Relaxed structures from a DFT study of the aqueous cleavage of the In-P bond of In(OH)2(H2O)-PH2 (a cluster model of InP) by OH⁻; 6 further explicit waters, hydrolysis

They can include metastable forms and fragments. Learned potentials proposed many of the starting structures.

The reactants' complex (19 H, 1 In, 10 O and 1 P atoms, charge -1, singlet), relaxed in B3LYP-D4 in a continuum of water:
31
pbc="F F F"
O -1.401 -1.702 -1.332
In -0.505 -1.596 0.583
O 1.333 -0.697 0.056
O -1.419 0.114 1.437
P -0.544 -3.688 1.984
O -1.608 0.771 -2.403
O -1.536 2.339 -0.095
O 0.519 -2.056 -3.225
O 1.194 0.719 -2.243
O 1.183 2.967 -0.503
O 2.089 1.389 1.583
O -0.058 1.326 3.365
H -2.167 -2.296 -1.33
H 2.019 -1.378 -0.009
H -2.313 -0.109 1.738
H -1.627 -0.145 -2.016
H 0.451 -3.203 2.878
H 0.391 -4.364 1.152
H -1.676 1.368 -1.622
H -0.601 2.628 -0.193
H -1.493 1.537 0.492
H 0.948 -1.187 -3.136
H -0.208 -2.009 -2.551
H 0.223 0.784 -2.396
H 1.266 0.177 -1.409
H 1.263 2.29 -1.212
H 1.543 2.502 0.292
H 1.402 1.413 2.288
H 1.853 0.579 1.052
H -0.603 0.829 2.686
H 0.083 0.697 4.088

The products' complex (19 H, 1 In, 10 O and 1 P atoms, charge -1, singlet), relaxed in B3LYP-D4 in a continuum of water:
31
pbc="F F F"
O -1.739 -0.485 2.125
In -0.02 -0.186 1
O 1.411 0.875 2.076
O 0.673 -2.034 0.334
P -2.048 3.324 1.011
O -0.348 0.851 -0.776
O -0.637 -0.839 -2.882
O 2.198 1.17 -1.728
O -3.407 -1.934 0.511
O 1.998 -1.61 -2.038
O -1.403 -2.946 -1.175
O 3.61 1.345 0.676
H -2.114 0.373 2.377
H 1.546 0.476 2.949
H 1.093 -2.538 1.047
H -0.881 1.644 -0.593
H -2.858 2.617 1.939
H -2.839 4.502 1.023
H 1.263 1.157 -1.397
H -0.652 -0.162 -2.156
H 0.28 -1.182 -2.819
H -1.12 3.782 1.982
H 2.742 1.268 -0.913
H -2.851 -1.384 1.12
H -2.752 -2.31 -0.121
H 2.192 -0.646 -1.973
H 1.584 -1.821 -1.164
H -0.645 -2.749 -0.568
H -1.283 -2.265 -1.876
H 4.19 0.574 0.755
H 2.817 1.135 1.254

An intermediate (19 H, 1 In, 10 O and 1 P atoms, charge -1, singlet), relaxed in B3LYP-D4 in a continuum of water:
31
pbc="F F F"
O -1.197 -1.481 1.757
In 0.029 0.022 0.944
O -1.324 1.659 1.252
O 1.651 0.645 2.123
P 1.673 -2.184 0.239
O 0.114 0.397 -1.128
O -1.151 -1.503 -2.461
O 2.739 0.434 -1.841
O -2.879 -1.956 -0.314
O -3.685 0.729 0.216
O 3.876 0.893 0.693
O -1.052 3.115 -0.947
H -1.803 -1.063 2.389
H -1.314 1.99 2.162
H 1.427 1.479 2.563
H -0.276 1.277 -1.29
H 1.546 -3.378 0.982
H 3.076 -2.045 0.282
H 1.773 0.435 -1.61
H -0.649 -0.775 -1.984
H -0.507 -2.217 -2.576
H 1.54 -2.716 -1.06
H 3.184 0.605 -0.982
H -2.297 -1.865 -1.104
H -2.257 -1.857 0.457
H -3.465 -0.2 -0.015
H -2.856 1.079 0.63
H 3.045 0.836 1.255
H 4.171 1.812 0.775
H -1.933 3.165 -1.346
H -1.196 2.669 -0.063

An intermediate (19 H, 1 In, 10 O and 1 P atoms, charge -1, singlet), relaxed in B3LYP-D4 in a continuum of water:
31
pbc="F F F"
O -1.483 0.78 0.247
In 0.339 -0.329 0.584
O -0.425 -2.203 1.289
O 1.546 1.484 -0.334
P 3.032 -1.38 0.941
O 0.553 -1.04 -1.41
O -3.094 -0.426 -1.434
O 0.642 0.584 2.498
O -2.354 -2.978 -0.423
O 2.14 2.67 2.05
O -0.651 2.493 -1.626
O -0.959 0.183 -3.226
H -1.859 1.075 1.089
H -0.761 -2.094 2.191
H 1.802 2.074 0.419
H 0.272 -1.966 -1.428
H 4.122 -0.681 0.374
H 3.324 -2.66 0.417
H 1.033 -0.059 3.109
H -3.998 -0.091 -1.35
H -2.549 0.069 -0.742
H 3.572 -1.567 2.235
H 0.877 1.984 -0.866
H -2.681 -2.136 -0.802
H -1.655 -2.697 0.232
H 1.563 1.889 2.338
H 1.632 3.464 2.273
H -0.717 1.841 -2.359
H -1.069 1.985 -0.874
H -0.352 -0.285 -2.577
H -1.841 0.016 -2.835

An intermediate (19 H, 1 In, 10 O and 1 P atoms, charge -1, singlet), relaxed in B3LYP-D4 in a continuum of water:
31
pbc="F F F"
O 2.635 -0.244 -0.366
In 0.608 -0.252 0.658
O -0.092 1.163 -0.708
O -1.528 -0.185 1.569
P 2.951 2.312 -2.187
O 1.331 0.32 2.523
O -0.654 -0.402 4.125
O 0.624 -2.447 -2.45
O -1.332 -0.438 -2.52
O -2.925 -1.589 -0.52
O 0.434 -2.273 0.212
O -2.108 2.277 0.599
H 2.746 0.606 -0.946
H 0.675 1.605 -1.122
H -1.426 -0.256 2.554
H -1.893 0.718 1.374
H 2.079 1.95 -3.259
H 2.023 3.244 -1.631
H 2.246 0.024 2.642
H 0.188 -0.121 3.662
H -0.871 0.323 4.73
H 3.382 -0.238 0.256
H 1.484 -2.067 -2.684
H -0.657 -1.147 -2.624
H -0.889 0.21 -1.911
H -2.398 -1.205 -1.259
H -2.514 -1.205 0.279
H 0.594 -2.415 -1.449
H -0.467 -2.567 0.42
H -1.352 2.004 0.003
H -2.892 2.293 0.03

An intermediate (19 H, 1 In, 10 O and 1 P atoms, charge -1, singlet), relaxed in B3LYP-D4 in a continuum of water:
31
pbc="F F F"
O 1.96 0.014 -0.806
In 0.203 -0.172 0.666
O -0.271 1.863 0.232
O -1.655 -0.359 2.028
P 1.295 0.1 -3.89
O 1.476 0.134 2.35
O -0.196 -0.318 4.326
O -1.357 -0.601 -0.991
O -1.137 1.81 -2.288
O 0.117 -2.718 -1.973
O 0.418 -2.278 0.635
O -2.61 2.125 1.445
H 1.731 -0.039 -1.806
H 0.448 2.442 0.523
H -1.295 -0.387 2.953
H -2.142 0.503 1.954
H 2.606 0.06 -4.447
H 0.924 -1.183 -4.39
H 1.786 1.052 2.369
H -0.002 -1.187 4.707
H 0.536 -0.148 3.65
H 2.598 -0.704 -0.661
H -1.399 0.182 -1.596
H -0.392 1.556 -2.868
H -0.726 1.971 -1.392
H 0.363 -2.653 -1.004
H 0.742 -2.129 -2.436
H -0.996 -1.351 -1.523
H 1.252 -2.516 1.066
H -2.561 2.763 2.173
H -1.715 2.169 0.992

The products' complex (19 H, 1 In, 10 O and 1 P atoms, charge -1, singlet), relaxed in B3LYP-D4 in a continuum of water:
31
pbc="F F F"
O -1.474 -0.6 1.73
In 0.377 -0.664 0.68
O 1.584 0.447 1.981
O 0.45 -2.752 0.703
P -1.176 2.947 1.717
O -0.237 0.339 -1.08
O -0.832 -1.683 -2.823
O 2.418 -0.847 -0.587
O -3.429 -1.672 0.335
O 1.958 1.509 -1.875
O -1.652 -3.498 -0.819
O 2.737 2.518 0.678
H -1.667 0.333 1.918
H 1.045 0.746 2.729
H 1.273 -3.049 0.288
H -1.023 0.871 -0.881
H -0.045 3.432 2.423
H -1.89 4.173 1.766
H 2.486 -0.02 -1.124
H -0.625 -0.92 -2.227
H -3.682 -1.031 -0.345
H -0.624 3.173 0.43
H 3.191 -0.843 -0.001
H -2.699 -1.216 0.866
H -2.356 -2.919 -0.447
H 1.031 1.172 -1.676
H 2.012 1.637 -2.834
H -0.858 -3.286 -0.254
H -1.136 -2.381 -2.2
H 2.535 2.309 -0.255
H 2.307 1.775 1.182
